* rhombohedral Mg5 S1 Te4 in R3m, no. 160: r2SCAN+rVV10 volumetric mass density 3.56 g/cc, decomposition energy ΔEd (compound minus competing phases) 56 meV per atom, energy of cohesion 3.31 eV/atom
* monoclinic F7 Ta1 Ti1 in P21, no. 4: r2SCAN+U+rVV10 volumetric mass density 5.46 g/cc, decomposition energy ΔEd (compound minus competing phases) 47 meV per atom
* orthorhombic As1 Ir2 O5 in Immm, no. 71: r2SCAN+rVV10 volumetric mass density 10.89 g/cc, decomposition energy ΔEd (compound minus competing phases) 314 meV per atom, energy of cohesion 4.80 eV/atom, DOS at EF 0.22 per eV per atom
* trigonal Ge1 S1 Te1 in P-3m1, no. 164: r2SCAN+rVV10 volumetric mass density 5.45 g/cc, decomposition energy ΔEd (compound minus competing phases) 211 meV per atom, energy of cohesion 3.23 eV/atom, DOS at EF 0.65 per eV per atom; vs measured: Ge1 S1 Te1 (α): density = 5.1 g/cm³
* Mg5Au4Al11 in C2/m: DFT (r2SCAN) volumetric mass density 5.54 g/cc, energy of cohesion 3.39 eV/atom, DOS at EF 0.21 per eV per atom
* tetragonal F2 Se1 V1 in I4/mmm, no. 139: r2SCAN+U+rVV10 volumetric mass density 3.84 g/cc, decomposition energy ΔEd (compound minus competing phases) 67 meV per atom
* orthorhombic C1 Cr1 Mo1 in Pna21, no. 33: DFT (r2SCAN) volumetric mass density 7.70 g/cc, decomposition energy ΔEd (compound minus competing phases) 86 meV per atom, energy of cohesion 5.60 eV/atom, DOS at EF 0.52 per eV per atom
* rhombohedral Au3 P5 W2 in R-3m, no. 166: r2SCAN+rVV10 volumetric mass density 10.89 g/cc, decomposition energy ΔEd (compound minus competing phases) 186 meV per atom, energy of cohesion 4.69 eV/atom, DOS at EF 0.33 per eV per atom
* Hf3TaGaSi in C2: DFT (r2SCAN) volumetric mass density 12.36 g/cc, decomposition energy ΔEd (compound minus competing phases) 16 meV per atom, energy of cohesion 6.36 eV/atom, DOS at EF 0.34 per eV per atom
* orthorhombic Hf1 Na3 O5 Tb1 in Fddd, no. 70: DFT (r2SCAN) volumetric mass density 6.24 g/cc, decomposition energy ΔEd (compound minus competing phases) 21 meV per atom
* hexagonal B3 Bi1 Sc4 in P-6m2, no. 187: DFT (r2SCAN) volumetric mass density 5.25 g/cc, decomposition energy ΔEd (compound minus competing phases) 74 meV per atom, energy of cohesion 5.30 eV/atom, DOS at EF 0.41 per eV per atom
* SrMg2O3 in P21/m: DFT (r2SCAN) volumetric mass density 3.87 g/cc, decomposition energy ΔEd (compound minus competing phases) 84 meV per atom, energy of cohesion 5.18 eV/atom